Crystal  Symmetry  Case  Method  Mean outward shift of the defect site's first shell of neighbours [Å]  Largest shift of a host atom [Å]
TaPd₆Al  P4/mmm, No. 123  neutral tantalum on the aluminum site (Ta_Al), 32-atom supercell  DFT-r2SCAN  -0.013  0.018
InAlP₂  Pmm2, No. 25  neutral indium vacancy (V_In) (site 3 of 3), 24-atom supercell  DFT-PBEsol  -0.143  0.144
barium pentatitanate  P2₁/c, No. 14  neutral oxygen vacancy (V_O) (site 11 of 11), 68-atom supercell  DFT-r2SCAN  0.055  0.095
InGa₄P₄Sb  Imm2, No. 44  neutral gallium vacancy (V_Ga) (next to 3 P and 1 Sb), 30-atom supercell  DFT-r2SCAN  -0.504  2.145
YCu₄Ga  Cmmm, No. 65  neutral gallium on the copper site (Ga_Cu) (8-fold site), 36-atom supercell  DFT-r2SCAN  0.031  0.098
Ag₂V₃S₆Se  P31m, No. 157  neutral silver on the vanadium site (Ag_V), 36-atom supercell  DFT-r2SCAN  0.172  0.362
In₃Al₃P₂Sb₄  P1, No. 1  neutral antimony vacancy (V_Sb) (site 3 of 4), 24-atom supercell  DFT-r2SCAN  -0.448  1.266
NbW₃S₅Se₃  P3m1, No. 156  neutral tungsten vacancy (V_W) (site 3 of 3), 36-atom supercell  r2SCAN+D3(BJ)  0.022  0.167